DFT results

* Sc2Ta2GaAs (F222), neutral V_As defect, 36-atom cell, from the pure elements: r2SCAN+D3(BJ) (remark: doubtful: it includes the strain energy of another functional's geometry) E_f 4.75 eV
* In2GaN3 (P3m1), Cd substituting for In (site 4 of 4), 1 in 12: LDA calculated HOMO-LUMO gap 0.000 eV
* InYAl2N4(11-20) surface (P3m1), 5.1 Å film: PBEsol ionization potential 4.10 eV
* B2 cesium chloride(110) surface, 14.1 Å film: HSE06 electron affinity χ 0.92 eV
* stishovite (silicon dioxide), (001)-oriented surface, 6.7 Å film: PBEsol ionization potential 6.85 eV; vs measured: SiO2 (amorphous): ionisation energy 9.4 eV
* orthorhombic antimony triselenide: r2SCAN+D3(BJ) calculated widest DOS gap near the Fermi level EF 1.129 eV, calculated HOMO-LUMO gap 1.129 eV; vs measured: band gap 1.2 eV (orthorhombic)
* GeSiN2O (P21), (100) surface, 9.6 Å film: HSEsol ionization potential 7.72 eV
* TaVC (P-3m1), Mo substituting for V, 1 in 8: r2SCAN DOS within ~0.4 eV of EF 0.398 states/eV per atom
* InGaO3(0001) surface (R-3), 18.8 Å film: PBEsol γ_surf 1.19 J/m2
* delafossite LaCuO2(11-20) surface (R-3m), 5.7 Å film: PBEsol electron affinity χ 1.57 eV
* ordered AlP0.5As0.5 (R3m), neutral As_i defect, 28-atom cell: PBEsol (remark: doubtful) total magnetization of the cell 0.381 Bohr magnetons, largest local magnetic moment (spin contribution) 0.055 Bohr magnetons
* C (Ia-3), (001) surface, 6.7 Å film, hydrogen-capped: non-SCC DFTB+LJ (tight binding) calculated bandgap energy 6.48 eV; vs measured: bulk C (diamond, Fd-3m): band gap 5.4 eV (300 K)
* tetragonal barium tetrafluorostannate, two-dimensional crystal, 2 layers: HSE06@PBE calculated bandgap energy 4.37 eV
* ordered AlAs0.25Sb0.75 (I-42m), neutral Sb_Al defect, 32-atom cell: r2SCAN average nearest-neighbor outward relaxation at the defect site 0.264 Å, greatest distance moved by any host atom 0.548 Å
* cobalt monoboride(010) surface (Pnma), 9.1 Å film: PW91 (remark: doubtful) DOS within ~0.2 eV of EF 0.277 states/eV per atom
* Suzuki-type Na6MnCl8: LDA largest local magnetic moment (spin contribution) 4.308 Bohr magnetons